First-principles data

| compound | symmetry | case | theory | remark | result |
|---|---|---|---|---|---|
| TiCoGe (10-10) | P6_3mc | t_film = 3.4 Å | r2SCAN | - | mean nearest-neighbour distance 2.470 angstrom; distance between the top and bottom atomic planes of the slab 2.340 angstrom; shortest nearest-neighbor distance 2.374 angstrom |
| V3W2Mo3 (100) | Immm | t_film = 4.6 Å | AM05 | doubtful: it includes the strain energy of another functional's geometry | E_surf 3.83 J/m² |
| Cd6SSe2Te3 | Cm | neutral Se vacancy (site 2 of 2), supercell size: 36 atoms | M08-HX | - | calculated widest band gap in the vicinity of the Fermi level 3.887 eV; calculated energy gap between occupied and unoccupied states 3.887 eV |
| Mg2Zn3S4Se (100) | I-4m2 | t_film = 7.8 Å | HSE12 | - | calculated minimum direct energy gap 3.826 eV |
| TiTa3Co8 | P-4m2 | neutral Ta vacancy (next to 12 Co and 4 Ta), supercell size: 24 atoms | PBEsol+DMFT | - | largest long-lived d-shell local moment in the paramagnetic state 0.314 μB; max. instantaneous d moment 1.619 μB |
| V2MnBr6 | C2/m | free-standing 2D crystal, N = 2 layers | SOGGA | not the ground state; doubtful: the gap is so narrow that the bands may be inverted | CBM effective mass 1.36 m_0 |
| Au5Cu (100) | Cmmm | t_film = 9.8 Å | PBEsol | - | E_surf 1.31 J/m² |
| YLu3W4N12 | C2 | - | PBEsol | - | volume per atom 14.7 Å³ per atom |
| CsAlF4 | P-62m | Zn replacing Al, 1 in every 6 substituted | r2SCAN | - | a-axis lattice constant 9.455 angstrom; lattice parameter c 3.775 angstrom; doped-site bond distance d_avg, averaged over the 6 nearest neighbours 1.926 angstrom; lattice volume change on a per-atom basis 1.109 % |
| Zr2TaSnSe8 | Pm | free-standing 2D crystal, 1L | rev-vdW-DF2 | - | calculated band gap Eg 0.00 eV |
| Ti6Al2P | P-62m | neutral P antisite on the Al site, 54-atom supercell, elemental reference states | LDA | doubtful: it includes the strain energy of another functional's geometry | defect formation enthalpy ΔHf -2.41 eV |
| Nb5Pd2 | I4/mmm | - | PBEsol+DMFT | - | largest long-lived d-shell local moment in the paramagnetic state 0.135 μB; max. instantaneous d moment 1.761 μB; mass enhancement m*/m 1.116 |